DFT results

With r2SCAN meta-GGA, we obtain for Ti₄Gd₂O₁₁ (C2/c) an elastic constant (C11) of 173 GPa, an elastic constant (C12) of 116 GPa, an elastic constant (C13) of 111 GPa, an elastic constant (C22) of 316 GPa, an elastic constant (C23) of 120 GPa and an elastic constant (C33) of 254 GPa.
Calculations on Zn₃Hf₂Mg (P4/mmm) with r2SCAN meta-GGA yield an elastic constant (C11) of 123 GPa, an elastic constant (C12) of 82.1 GPa, an elastic constant (C13) of 77.1 GPa, an elastic constant (C33) of 110 GPa, an elastic constant (C44) of 75.7 GPa and an elastic constant (C66) of 60.9 GPa.